* Zn(OH)Cl (Pbca), (001)-oriented surface: r²SCAN surface energy σ 0.13 J/m2
* Ba$_{2}$Ca$_{3}$Si$_{2}$N$_{6}$ (C2/m), (11$\bar{2}$)-oriented surface: r²SCAN ionization potential (IP) 2.00 eV
* Y$_{5}$Cu$_{4}$Bi$_{3}$ (P$\bar{3}$m1), (01$\bar{1}$1)-oriented surface: r²SCAN (remark: perhaps lowered by a distortion) surface energy σ 1.02 J/m2
* Zn$_{3}$Ga$_{3}$O$_{8}$ (R$\bar{3}$m): r²SCAN shear modulus of elasticity 73 GPa, Young's modulus (Y) 194 GPa
* ZrGa$_{2}$ (Imma): r²SCAN theoretical density 7.33 g/cm3, energy above the lowest-energy combination of other phases -19 meV atom⁻¹, density of states at the Fermi energy 0.15 per eV per atom
* AuAsS$_{2}$ (R$\bar{3}$): r²SCAN+rVV10 net magnetic moment μ 0.00 μB per atom
* PdCrO2 (R-3m): r²SCAN net magnetic moment μ 0.00 μB per atom
* TaO2 (I41/a), (001) surface: r²SCAN surface energy σ 1.27 J/m2
* LiBa4Lu3H6O6 (Im-3m): r²SCAN+U, at the ground state's structure estimated E$_{C}$ − E_5d(Ce³⁺) 0.03 eV
* HfSnB (P-3m1): r²SCAN shear modulus of elasticity 77 GPa, Young's modulus (Y) 191 GPa
* NaAg7MnGa7O8S8 (P1): r²SCAN theoretical density 4.86 g/cm3, energy above the lowest-energy combination of other phases 95 meV atom⁻¹, cohesive energy E$_{c}$ 3.92 eV/atom
* HgZn2SiS5 (P1): r²SCAN+rVV10 net magnetic moment μ 0.00 μB per atom
* Sc2Hf3N6 (C2/m): r²SCAN mean atomic volume 12.6 Å³ per atom
* (CH$_{4}$)$_{12}$(CSe$_{2}$) (C2): r²SCAN+rVV10 formation energy from the elements -0.21 eV/atom
* NiAu31Tl15GeAs4P28 (Pm): r²SCAN net magnetic moment μ 0.00 μB per atom
* NaBiTe$_{2}$ (R$\bar{3}$m), (0001)-oriented surface: r²SCAN+rVV10 surface energy σ 0.44 J/m2